Calculated properties

PbTa2 [P4/nmm]
functional: DFT (r2SCAN)
magnetization M: 0.0 μ_B/atom

ScBO [R-3m]
functional: r²SCAN+rVV10
magnetization M: 0.0 μ_B/atom

Lu4PbSe3 [Pm-3m]
functional: r²SCAN+rVV10
magnetization M: 0.0 μ_B/atom

SnCaAs2 [R-3m]
functional: r²SCAN+rVV10
magnetization M: 0.0 μ_B/atom

Ta2CaO4 [Pmm2]
functional: DFT (r2SCAN)
magnetization M: 0.0 μ_B/atom

WC-type zirconium monosulfide
functional: r²SCAN+rVV10
magnetization M: 0.0 μ_B/atom

LaGa5Sn [P4/nmm]
functional: DFT (r2SCAN)
magnetization M: 0.0 μ_B/atom

AgSrAsO4 [Cmcm]
functional: r²SCANh
magnetization M: 0.0 μ_B/atom

Zn2TiON2 [Cmc21]
functional: hybrid DFT (HSE06)
magnetization M: 0.0 μ_B/atom

Mo5CrIn2S6 [Pm]
functional: r²SCAN+rVV10
magnetization M: 0.0 μ_B/atom

GeSi7 [P63mc]
functional: r²SCAN+rVV10
magnetization M: 0.0 μ_B/atom

Co2CuTe [P4mm]
functional: DFT (r2SCAN)
remark: the magnetic order is undecided
magnetization M: 0.0 μ_B/atom

Bi3YS6 [R-3m]
functional: r²SCAN+rVV10
magnetization M: 0.0 μ_B/atom

PbTh2O5 [P4/nmm]
functional: hybrid DFT (HSE06)
magnetization M: 0.0 μ_B/atom

NbFeRuAl [F-43m]
functional: DFT (r2SCAN)
magnetization M: 0.0 μ_B/atom

Ga2Pd4RhGe [Pbam]
functional: r²SCAN+rVV10
magnetization M: 0.0 μ_B/atom

Rb7CaSbTe3 [Immm]
functional: r²SCAN+rVV10
magnetization M: 0.0 μ_B/atom

calcium aluminum silicon nitride (CaAlSiN3) [Cc]
functional: DFT (r2SCAN)
magnetization M: 0.0 μ_B/atom

PtNa [P4/mmm]
functional: DFT (r2SCAN)
magnetization M: 0.0 μ_B/atom

CsZr6C4Bi3 [R-3m]
functional: DFT (r2SCAN)
remark: the magnetic order is undecided
magnetization M: 0.1 μ_B/atom

Rb8H3O [R-3m]
functional: r²SCAN+rVV10
magnetization M: 0.0 μ_B/atom

Hf5Y2La3N10 [R3m]
functional: DFT (r2SCAN)
magnetization M: 0.0 μ_B/atom

Ca3WO6 [Ia-3]
functional: DFT (r2SCAN)
magnetization M: 0.0 μ_B/atom

Bi6Pb5Ti9Cs2 [Fmmm]
functional: r²SCAN+rVV10
remark: the magnetic order is undecided
magnetization M: 0.1 μ_B/atom